Simulation summary

| formula | symmetry | system | functional | remark | result |
|---|---|---|---|---|---|
| Nb₂Sn₃S₆Se₄ | Cm | - | r²SCAN+D3(BJ) | - | volume 23.8 Å³ per atom |
| Mn3CuAl4 | P4/mmm | neutral Mn-on-Cu antisite, 32-atom cell | r²SCAN+rVV10 | - | density of states within about 0.4 eV of the Fermi level 0.502 states/eV per atom; spin polarisation near the Fermi level -29.98 %; net spin moment of the cell 35.54 μB; largest spin moment on one atom 2.991 μB |
| Hf₂TiSe₂Te₄ | - | neutral hafnium vacancy in a sheet, 27-atom cell | r2SCAN meta-GGA | doubtful: the average over energy may be far from the value at the Fermi level itself, and can even change the other way | density of states within about 0.4 eV of the Fermi level 0.247 states/eV per atom |
| RuRh₂ (0 0 1) surface | I4/mmm | 11.3 Å film | HSE06 hybrid DFT | doubtful: it includes the strain energy of another functional's geometry | surface energy 2.50 J/m² |
| ZrSHBr | - | neutral Br vacancy in a sheet, 48-atom cell, from the pure elements | r²SCAN+rVV10 | - | formation energy 3.36 eV |
| TaPt₂ (0 0 1) surface | Pnma | 4.3 Å film | r2SCAN meta-GGA | - | surface energy 2.12 J/m² |
| SrCuO₂ | Cmmm | - | HSE06 hybrid DFT | - | volume 13.2 Å³ per atom |
| PdNi3Se6 | R3 | - | DFT (PBEsol) | - | density of states within about 0.4 eV of the Fermi level 0.569 states/eV per atom |